DFT results

When substitutional Sc at the Cu site 1.0 Å below the Al-terminated θ-CuAl2(001) surface (scandium relaxes away from the ideal site) is calculated with rev-vdW-DF2 (remark: this method missed its lab check on pure metals; a whole plane shifted sideways, so it may depend on the slab's size), the formation energy of substitutional Sc on the Cu site (referenced to the elemental solids) is 0.24 eV. When an O atom (bonded to 3 In and 1 Zn; 3.65 Å from the defect) at an O vacancy holding one H (charge +1; as H on metal; the missing O was bonded to 1 In and 3 Zn; nearest metals In at 1.8 Å, Zn at 2.1 Å, Zn at 2.2 Å, Zn at 2.2 Å and In at 3.3 Å) in amorphous In-Zn oxide (In:Zn = 1:3) is calculated with r2SCAN meta-GGA (remark: such values missed their lab check; a learned potential made the glass), the ¹⁷O quadrupole coupling C_Q (eQV_zz/h) is -2.24 MHz and the quadrupole asymmetry parameter η is 0.22. We ran PBEsol on r²SCAN geometries on Y interstitial in a-Cu50Zr50 (relaxation started from the biggest holes in the network, averaged over sites) (remark: not checked against measurements; a learned potential made the glass; some hops end in hardly any well) and found that its E_sol at the TS of the minimum-barrier hop (vs. bulk Y) is 2.40 eV. We ran r²SCAN+rVV10 on the reaction Si-Si + H2 → Si-H + H-Si of one molecule with one Si-Si bond in SiOₓ glass (x = 1.5, simulated as Si44O66) (at one 2.36 Å bond picked for a low transition state, with the attacked Si bonded to 2 O and 2 Si, and the leaving Si to 2 O and 2 Si at angles of 97°, 115° and 117° to the bond, before the molecule comes) (remark: the glass is a bond-switching model) and found that its Bader charge on the attacked Si atom is 1.66 e and its net atomic charge of the leaving Si from Bader analysis is 1.43 e. When the titanium–magnesium complex (Ti(Hf)–Mg(Hf)) in baddeleyite-type hafnia (total spin moment of 0 μB in the -2 charge state and 1 μB in the -3 charge state) is calculated with DD-r²SCAN (remark: the pair isn't bound at some charges; such barriers missed their lab check, and real ones can be far lower), the ΔEb for electron capture, q = -2 (classical, from potential energy curves along the configuration coordinate) is 0.13 eV and the electron capture barrier from Marcus theory (initial charge state -2) is 0.14 eV. We ran r²SCAN+rVV10 on layered hexagonal (held flat) Al0.75Sc0.25N with Si on 4.17% of the cation sites and C on 4.17% of the anion sites (stress-free, one quasi-random Al34Sc12Si2C2N46 cell) (remark: the same calculation in HSE06 missed its lab check) and found that its calculated VBM–CBM gap (counting any defect levels) is 2.1 eV. When 2H-MoTe2 (P63/mmc) with Sb on 2.08% of the Te sites (5.4×10²⁰ cm⁻³) (bulk layered crystal, periodic array of neutral dopants, at the undoped r2SCAN+rVV10 lattice, no spin-orbit coupling) is calculated with r²SCAN on r²SCAN+rVV10 geometries (remark: the same calculation in HSE06 missed its lab check; the mass is rough, as the band is strongly mixed; the sampled k-points may miss some valleys), the m*_opt (holes) is 1.17 m_e and the bare plasma frequency ωp is 0.797 eV. We ran r2SCAN meta-GGA on In on Ge's site at the 90° Shockley partial in Ge (Fd-3m) (Burgers vector 1/6⟨112⟩, line along ⟨110⟩, glide plane (111), core structure: glide set, with the double-period reconstruction, one defect per 16.1 Å of line) and found that its shortest interatomic distance from In in the bulk crystal (charge state -1) is 2.56 angstrom and its Löwdin atomic charge on In in the bulk (q = -1) is 0.05 e. When an isolated slab with 6 metal-atom layers built from bulk P21/c ZrO2 in the (-111) orientation (with 2 H2O taken up on each face, doped with 1 Si for Zr per 44 Å² cell, dopants in the outermost cation layer) is calculated with one-shot HSE06 on r²SCAN+rVV10 orbitals and geometries (remark: the same calculation in r2SCAN+rVV10 missed its lab check; includes a lasting rearrangement of the host), the segregation energy relative to the film center (negative = favorable) is -1.370 eV per Si. We ran DD-RSH-CAM on Ir on Nb's site in B-Nb2O5 (C2/c) and found that its no-phonon line energy for electron trapping by the defect in charge state +1 is 2.78 eV, its Franck–Condon relaxation energy on electron trapping by the +1 charge state is 0.92 eV, its average phonon energy for electron capture in charge state +1 is 78 meV, its lower-bound Huang-Rhys factor for capture of an electron by the defect with charge +1 is 11.7, its classical NMP barrier (e⁻ capture, initial charge state +1) is 0.95 eV and its PL band maximum ħω_max for radiative capture of a CBM electron in charge state +1 is 1.86 eV. When the transition state of the gas-phase protolysis Rh(EtCp)(CO)2 + HCl → RhCl(CO)2 + EtCpH (singlet path; EtCpH: 1-ethylcyclopentadiene) is calculated with ωB97X-D3(BJ), the magnitude of ν_imag is 1061 cm⁻¹ and the net charge of the first reactant fragment from Hirshfeld population analysis is 0.40 e. When the aqueous cleavage of the B-O bond of [BF3-OSiH3]⁻ (a cluster model of borosilicate glass) by water (helped by H3PO4) (direct mechanism with no adduct intermediate, 3 additional explicit waters, etchant concentration 1 mol/L) is calculated with LC-ωPBE-D3(BJ)/SMD//B3LYP-D4 (remark: this method missed its lab check), the relative Gibbs energy of the pre-reactive complex (25 °C, separated reactants as zero) is 13.5 kJ/mol, the ΔG(TS) relative to separated reactants (B–O formation, B–O scission, H transfer, 25 °C) is 138.1 kJ/mol and the Gibbs free energy of the product complex relative to the separated reactants at 25 °C is 22.5 kJ/mol. We ran rev-vdW-DF2 on an ordered monolayer of the thiol C18H38S (R-SH → RS* + ½ H2, R = octadecyl) on pristine (110) facet of Nb (3.72 molecules/nm², 2 per cell) (remark: this kind of calculation missed its lab check; such tilts were far too large) and found that its average chain tilt angle with respect to the surface normal is 47.5 degrees. We ran r²SCAN+rVV10 on the reaction Ti(NMe2)4 → Ti(NMe2)3* + NMe2* (dissociative adsorption) on clean InP(110) (surface supercell of 1.47 nm²) (remark: this method missed its lab check on barriers; a higher saddle may lie on the way; the saddle covers only a later part of the step; the saddle may be that of another motion) and found that its activation barrier relative to the adsorbed state is 0.60 eV, its ETS − E(separated reactants) is -1.04 eV and its overall energy barrier (largest rise from any state to a later one) is 0.60 eV. We ran r2SCAN meta-GGA on vacancy-mediated magnesium diffusion in RuTi (Pm-3m) (substitutional on the Ru site, paired with V_Ru) (remark: this method missed its lab check; an upper bound) and found that its activation energy of diffusion at a fixed vacancy concentration is 4.23 eV. When an O atom (bonded to 1 In and 3 Zn; 3.26 Å from the defect) at an O vacancy (charge +2; the missing O was bonded to 4 In; nearest metals In at 2.2 Å, In at 2.3 Å, In at 2.4 Å, In at 2.8 Å and Zn at 3.2 Å) in amorphous In-Zn oxide (In:Zn = 1:1) is calculated with LAK on r²SCAN geometries (remark: such values missed their lab check; a learned potential made the glass; the sign means little, as η is near 1), the ¹⁷O quadrupole coupling C_Q (eQV_zz/h) is -2.01 MHz. When Ag migration by the vacancy mechanism in ZrC (Fm-3m) (on Zr's site, paired with a vacancy of Zr) is calculated with r2SCAN meta-GGA (remark: this method missed its lab check; a lower resting form isn't counted; an upper bound; a lower path may be missing), the activation energy of diffusion at a fixed vacancy concentration is 1.19 eV. When an ordered monolayer of the carboxylic acid C12H24O2 (R-COOH → RCOO* + H*, R = undecyl, H* on a surface anion) on adsorbate-free monoclinic ZrO2(-111) surface (2.25 molecules/nm², 1 per cell) is calculated with r²SCAN+rVV10 on rev-vdW-DF2 geometries (remark: this kind of calculation missed its lab check; such changes were mostly too negative), the Φ_coated − Φ_uncoated (step in E_vac at zero band bending) is -1.15 eV. When the reaction Ni* + PMe3(g) → Ni(PMe3)* at a top Ni atom (originally bonded to 5 F) on NiF2(110) (1.20 nm² cell) is calculated with ωB97M-V//r²SCAN+rVV10 (remark: not checked against measurements), the ΔE_rxn for the ligand-uptake step is -2.06 eV. We ran r²SCAN+rVV10//rev-vdW-DF2 on TiI4 adsorbed on Al-terminated γ-TiAl(110) precovered with 17.5 Al per nm² (A = 1.37 nm²) (remark: the same calculation in rev-vdW-DF2 missed its lab check on clean surfaces; the energy of spin polarization is rev-vdW-DF2's; an adsorbed state may be short-lived; it may split as it lands; the slab's lower magnetic state isn't used) and found that its energy of adsorption (negative = exothermic) is -2.27 eV. We ran r2SCAN meta-GGA on a self-supporting film (orientation (110), thickness 2.96 nm) of rhodium metal (Rh) (Fm-3m) (number of atomic layers N = 22) (remark: this method missed its lab check on elements' work functions; magnetic here, unlike the bulk, perhaps spuriously) and found that its electron work function is 4.52 eV. We ran RPBE on Ni at the Σ3(110) twist GB in bcc Mo (areal solute density 1.19 atoms/nm²) (remark: the same calculation in r2SCAN missed its lab check) and found that its segregation energy at the most stable site, relative to the most stable site in bulk Mo (negative = bound) is -0.36 eV. When a parallel-plate capacitor of wurtzite-type GaN(0001) with both Rh(111) plates grounded (8-cation-layer film, fcc Rh electrodes strained to the film's lattice, monodomain, sharp interfaces) is calculated with self-consistent HSE06 on r²SCAN+rVV10 geometries (remark: the same calculation in HSE06 missed its lab check; in GaN, electron barriers came out too high and hole barriers too low; a hybrid is unreliable in the metal), the Schottky barrier for electrons ΦBn (P away from the contact) is 1.97 eV, the n-type Schottky barrier with polarisation pointing towards the interface is 2.03 eV, the hole barrier Φh at the interface with negative bound polarization charge is 1.28 eV and the hole barrier height for polarization directed toward the interface is 1.22 eV. When an O atom (bonded to 3 In; 3.50 Å from the defect) at an O vacancy with one H 4.4 Å away (charge -1; as H on metal; the missing O was bonded to 2 In and 2 Zn; the metals nearest to the vacant site are In at 1.8 Å, In at 2.0 Å, Zn at 2.2 Å, Zn at 3.2 Å and In at 3.5 Å) in amorphous In-Zn-O with In:Zn = 2:1 is calculated with HSE06 on r²SCAN geometries (remark: such values missed their lab check; a learned potential made the glass; the structure isn't a minimum in HSE06; it may ionize in a larger cell; metals trap two of the electrons, and in HSE06 such forms are almost never as stable as charge +1), the ¹⁷O quadrupole coupling C_Q (eQV_zz/h) is 5.21 MHz. We ran DD-PBE0 on HSE06 geometries on Sc on Al's site next to a vacancy of N in wurtzite AlN (P63mc) (charge -1, spin 1, about Cs symmetry, nucleus: Al with 3 N at 1.92 to 1.94 Å, 2.87 Å from the atom with the most spin, mean of 2 alike) and found that its aluminum-27 nuclear quadrupole coupling eQV_zz/h is -3.27 MHz and its ∫(ρ↑ − ρ↓) dV over the atom's Voronoi cell is 0.242 electrons. We ran HSE06 on r²SCAN+rVV10 geometries on P21/c ZrO2 with 6.25% of the cations replaced by Tm, charge-balanced by O vacancies at 1.56% site concentration (unstressed, disorder represented by a single Zr30Tm2O63 quasirandom cell) (remark: not checked against measurements; 4f levels left out) and found that its top of the occupied states relative to that of the polar Pca2_1 phase, anion-aligned is -0.01 eV and its anion-aligned conduction band edge, with the polar Pca21 phase's conduction band edge as zero is 0.16 eV. We ran r2SCAN meta-GGA on a Si dangling bond (backed by two Si and one O) near the interface of SiO2 on Si0.75Ge0.25(001) strained to Si (0.7 Å into the Si0.75Ge0.25 from interface 2, total charge +1, reaction: Si-H → H in one of that atom's back bonds) (remark: one path at one site in one model; the end is hardly a minimum; the same calculation in HSE06 missed its lab check) and found that its ETS − EFS is 0.00 eV. We ran PW6B95-D3(BJ)//ωB97X-D3(BJ) on the reactant complex of the gas-phase abstraction Sc(Me-amd)3 + CH3 → Sc(CH3NC(CH2)NCH3)(Me-amd)2 + CH4 (doublet; Me-amd: N,N'-dimethylacetamidinate) (remark: not checked against measurements) and found that its H_rel (298 K, separated reactants as zero) is -11.7 kJ/mol. When migration of the carbon interstitial in divanadium nitride (V2N) (P-31m) (via kick-out of N by C, along the fastest direction [001], p(CH4) = p(H2) = 1 bar, assuming a dilute solution and no compound formation) is calculated with RPBE + harmonic transition-state theory on rescaled r²SCAN geometries and vibrations (remark: not checked against measurements; the lowest interstitial has a host atom off its site, which may take a high barrier to reach; in the undisturbed crystal it would dissolve less, bind to vacancies more strongly and perhaps move faster; one saddle of the network is mostly a move of host atoms, with an assumed prefactor; beyond the dilute limit, so only a formal value), the log₁₀ of the permeability Φ (atoms m⁻¹ s⁻¹) at 800 °C is 11.1. When Ga on As's site next to Te on As's site in zinc-blende GaAs (F-43m) (charge 0, spin 1/2, about Cs symmetry, nucleus: As with 4 Ga at 2.43 to 2.49 Å, 3.96 Å from the atom with the most spin, mean of 2 alike) is calculated with PBEsol on HSE06 geometries, the eQV_zz/h at the ⁷⁵As nucleus is -19.3 MHz and the ∫(ρ↑ − ρ↓) dV over the atom's Voronoi cell is 0.027 electrons. When a Ga atom (neighbours O at 1.83, 1.85, 1.86 and 1.90 Å; nearest metal Zn at 2.72 Å) in amorphous In-Ga-Zn oxide (In:Ga:Zn = 5:1:6) (defect-free, quenched sample 5) is calculated with r2SCAN meta-GGA (remark: not checked against measurements; a learned potential made the glass), the initial-state Ga 1s core-level shift (CLS) from the mean Ga binding energy in the defect-free film is 0.39 eV. When the sublimation Mg2(C10H18N2P)4(s) → Mg2(C10H18N2P)4(g) (C10H18N2P has SMILES CC(C)(C)c1n[n-]c(C(C)(C)C)p1) (molecular solid, space group P21/c, 2 f.u. per primitive cell, ordered approximation to the disordered crystal) is calculated with r²SCAN-D4//rev-vdW-DF2 (remark: the same calculation in rev-vdW-DF2 missed its lab check on differences between like compounds), the energy of sublimation in the static-lattice approximation is 192.1 kJ/mol, the ΔH_subl at 298 K (est., static energy less 2RT) is 187.2 kJ/mol and the ΔE_disp (D4 part of the static sublimation energy) is 139.7 kJ/mol.